crystal & space group & system & method & result \\
\hline
AlNaSe₂ & C2 & +2.4% uniaxial strain along [010], other dimensions held & DFT-r2SCAN & average nearest-neighbor distance ⟨dNN⟩ 2.539 Å; minimum first-shell distance around Al 2.392 Å; longest Al–neighbour distance in the first coordination sphere 2.404 Å \\
MoPdZr₂ & P4/mmm & on the lattice of Ta2MoPd & DFT-r2SCAN & average nearest-neighbor distance ⟨dNN⟩ 2.772 Å; average of the 14 shortest interatomic distances from the Zr site 2.968 Å \\
BiGa₃Te₆ & R3m & on the lattice of BiSb3Te6 & r2SCAN+rVV10 & average nearest-neighbor distance ⟨dNN⟩ 2.905 Å; average of the 6 shortest interatomic distances from the Ga site 2.945 Å \\
AgAsNa₂Se₄ & I4̄ & on the lattice of Na2AgAsS4 & DFT-r2SCAN & average nearest-neighbor distance ⟨dNN⟩ 2.488 Å; first-shell ⟨d⟩ at the Se site 2.309 Å \\
P₂Pd₂Ta & P3̄m1 & on the lattice of ZrPd2P2 & DFT-r2SCAN & average nearest-neighbor distance ⟨dNN⟩ 2.424 Å; average of the 6 shortest interatomic distances from the Ta site 2.674 Å \\
BaSiZn₃ & R3m & on the lattice of BaAu3Si & DFT-r2SCAN & average nearest-neighbor distance ⟨dNN⟩ 2.682 Å; average of the 4 shortest interatomic distances from the Zn site 2.592 Å \\
TiHfCAs & P63mc & on the lattice of TiNbCAs & DFT-r2SCAN & average nearest-neighbor distance ⟨dNN⟩ 2.297 Å; average of the 3 shortest interatomic distances from the Hf site 2.256 Å \\
CuS₂Sc & I4̄2d & +3.38% shear strain between [001] and [110] & DFT-r2SCAN & average nearest-neighbor distance ⟨dNN⟩ 2.350 Å; minimum first-shell distance around Cu 2.317 Å; longest Cu–neighbour distance in the first coordination sphere 2.329 Å \\
CdSSe₂Zn₂ & I4̄m2 & on the lattice of MgZn2SSe2 & DFT-HSE06 & average nearest-neighbor distance ⟨dNN⟩ 2.427 Å; average of the 4 shortest interatomic distances from the Cd site 2.602 Å \\
monteponite (cadmium oxide) & - & -2.25% biaxial strain in the (110) plane, other dimensions held & DFT-r2SCAN & average nearest-neighbor distance ⟨dNN⟩ 2.300 Å; minimum first-shell distance around O 2.300 Å; longest O–neighbour distance in the first coordination sphere 2.327 Å \\
HfPtNi2 & P4/mmm & on the lattice of HfPtPd2 & DFT-r2SCAN & average nearest-neighbor distance ⟨dNN⟩ 2.807 Å; average of the 12 shortest interatomic distances from the Ni site 2.821 Å \\
CuHfZr₄ & P4/mmm & on the lattice of HfZr4Ag & DFT-r2SCAN & average nearest-neighbor distance ⟨dNN⟩ 3.041 Å; average of the 12 shortest interatomic distances from the Cu site 2.991 Å \\
Lu₂N & P3̄m1 & on the lattice of Y2N & DFT-r2SCAN & average nearest-neighbor distance ⟨dNN⟩ 2.415 Å; average of the 3 shortest interatomic distances from the Lu site 2.415 Å \\
GaN₂SiTa₄ & P6̄m2 & on the lattice of V4GaSiN2 & DFT-r2SCAN & average nearest-neighbor distance ⟨dNN⟩ 2.187 Å; average of the 3 shortest interatomic distances from the Ta site 2.085 Å \\
HfIr₂Si₂ & I4/mmm & on the lattice of HfNi2Si2 & DFT-r2SCAN & average nearest-neighbor distance ⟨dNN⟩ 2.345 Å; average of the 4 shortest interatomic distances from the Ir site 2.288 Å \\
ZnS & R3m & on the lattice of ZnSe & DFT-PBEsol & average nearest-neighbor distance ⟨dNN⟩ 2.438 Å; average of the 4 shortest interatomic distances from the S site 2.439 Å \\
AlMg₂NaSe₄ & I4̄2m & on the lattice of NaMg2AlS4 & DFT-r2SCAN & average nearest-neighbor distance ⟨dNN⟩ 2.388 Å; average of the 4 shortest interatomic distances from the Se site 2.466 Å \\
LiZnPO₄ (lithium zinc phosphate) & I4̄ & +1% uniaxial strain along [100], other dimensions held & DFT-r2SCAN & average nearest-neighbor distance ⟨dNN⟩ 1.668 Å; minimum first-shell distance around Li 1.997 Å; longest Li–neighbour distance in the first coordination sphere 2.001 Å \\
AsBSi₂ & I4̄2d & +1.5% biaxial strain in the (001) plane, other dimensions held & DFT-HSE06 & average nearest-neighbor distance ⟨dNN⟩ 2.135 Å; minimum first-shell distance around As 2.410 Å; longest As–neighbour distance in the first coordination sphere 2.410 Å \\
AuPd & P6̄m2 & - & DFT-PBEsol & average nearest-neighbor distance ⟨dNN⟩ 2.802 Å; lattice constant a 2.802 Å; unit-cell parameter c 4.647 Å; average of the 12 shortest interatomic distances from the Au site 2.817 Å \\
C₂HfSi & Pmc2₁ & -3.6% biaxial strain in the (001) plane, other dimensions held & DFT-HSE06 & average nearest-neighbor distance ⟨dNN⟩ 1.891 Å; minimum first-shell distance around C 1.806 Å; longest C–neighbour distance in the first coordination sphere 2.058 Å \\
Hf4CN3 & Cmmm & on the lattice of Ti4CN3 & DFT-r2SCAN & average nearest-neighbor distance ⟨dNN⟩ 2.127 Å; average of the 6 shortest interatomic distances from the Hf site 2.131 Å \\
Ba2CrSbO6 & Fm-3m & +1.5% biaxial strain in the (111) plane, other dimensions held & DFT-HSE06 & average nearest-neighbor distance ⟨dNN⟩ 2.181 Å; minimum first-shell distance around Ba 2.856 Å; longest Ba–neighbour distance in the first coordination sphere 2.885 Å \\
A15 IrV₃ & - & +0.75% shear strain between [001] and [110] & DFT-r2SCAN & average nearest-neighbor distance ⟨dNN⟩ 2.447 Å; minimum first-shell distance around Ir 2.653 Å; longest Ir–neighbour distance in the first coordination sphere 2.664 Å \\
Hf₂NiRu & P4/mmm & on the lattice of Hf2RuRh & DFT-PBEsol & average nearest-neighbor distance ⟨dNN⟩ 2.782 Å; average of the 8 shortest interatomic distances from the Ni site 2.775 Å \\
Li₃Lu₂Pt₃ScSn₃ & Imm2 & on the lattice of Li3Lu2ScPt3Ge3 & DFT-r2SCAN & average nearest-neighbor distance ⟨dNN⟩ 2.726 Å; first-shell ⟨d⟩ at the Sn site 2.838 Å \\
Al₂In₂PSb₃ & P3m1 & on the lattice of In2Al2PAs3 & DFT-r2SCAN & average nearest-neighbor distance ⟨dNN⟩ 2.487 Å; average of the 4 shortest interatomic distances from the Sb site 2.594 Å \\
Pd₃Pt₄Si & I4/mmm & +1.12% shear strain between [110] and [001] & DFT-r2SCAN & average nearest-neighbor distance ⟨dNN⟩ 2.677 Å; minimum first-shell distance around Pt 2.645 Å; longest Pt–neighbour distance in the first coordination sphere 2.840 Å \\
RuV₄W & Cmmm & -3% biaxial strain in the (001) plane, other dimensions held & DFT-r2SCAN & average nearest-neighbor distance ⟨dNN⟩ 2.517 Å; minimum first-shell distance around W 2.536 Å; longest W–neighbour distance in the first coordination sphere 2.584 Å \\
monoclinic hafnium oxide & P2₁/c & +2% biaxial strain in the (010) plane, other dimensions held & DFT-r2SCAN & average nearest-neighbor distance ⟨dNN⟩ 2.078 Å; minimum first-shell distance around Hf 2.043 Å; longest Hf–neighbour distance in the first coordination sphere 2.296 Å \\
Co3Ge & Pm-3m & - & DFT-r2SCAN & average nearest-neighbor distance ⟨dNN⟩ 2.540 Å; lattice constant a 3.592 Å; average of the 12 shortest interatomic distances from the Co site 2.540 Å \\
HfO₄Sn & I4̄m2 & +1.6% biaxial strain in the (110) plane, other dimensions held & DFT-r2SCAN & average nearest-neighbor distance ⟨dNN⟩ 2.070 Å; minimum first-shell distance around Hf 2.073 Å; longest Hf–neighbour distance in the first coordination sphere 2.147 Å \\